Simulation summary

r2SCAN+rVV10 gives Cs2MgZnP2 (Ibam) a magnitude of the Mg quadrupole coupling constant of 3.98 MHz, a maximum magnesium nuclear quadrupole resonance (NQR) frequency of 1.15 MHz, a main component Vzz of the EFG tensor at Zn of -1.00 ×10²¹ V/m², an EFG asymmetry (Zn) of 0.81, a magnitude of the Zn quadrupole coupling constant of 2.94 MHz and a maximum zinc nuclear quadrupole resonance (NQR) frequency of 0.803 MHz. r2SCAN + SOC gives Au₄I₃Cl (Cmm2, No. 35) a spin splitting of the valence band of 0.00 meV, a SOC-induced conduction-band spin splitting of 9 meV and a spin-splitting coefficient α for conduction electrons of 0.24 eV Å. r2SCAN+rVV10 predicts that C₆H₄N₂O₄ (P2₁/c, No. 14) has a n(N 2p) per atom summed over filled states of 1.9 and a centroid of the occupied N 2p PDOS (E_VBM = 0) of -7.02 eV. DFT-r2SCAN gives Zn₅Au₄Pd (P4/mmm, No. 123) a density of states at the Fermi level of 0.26 per eV per atom. r2SCAN + SOC predicts that C8H8O3 (P-1) has a spin splitting of the valence band of 0.00 meV, a VB spin-splitting coefficient α of 0.00 eV Å, a SOC-induced conduction-band spin splitting of 0.00 meV and a spin-splitting coefficient α for conduction electrons of 0.00 eV Å. r2SCAN+rVV10 gives GaLaBr₄ (C2/m, No. 12) a La–Br nearest-neighbor distance of 2.89 Å and a Ga–Br nearest-neighbor distance of 3.10 Å. DFT-r2SCAN gives Ba3Ag4In4 (C2/m) a n(Ba 5p) per atom summed over filled states of 6.0, a barycentre of the filled part of the Ba 5p band referenced to the Fermi energy of -14.00 eV, a n(Ag 4d) per atom summed over filled states of 9.8, a barycentre of the filled part of the Ag 4d band referenced to the Fermi energy of -4.92 eV, a n(In 5s) per atom summed over filled states of 1.5 and a barycentre of the filled part of the In 5s band referenced to the Fermi energy of -5.33 eV. DFT-r2SCAN gives Au₇Sb (C2/m, No. 12) an elastic tensor component C46 of 6.3 GPa.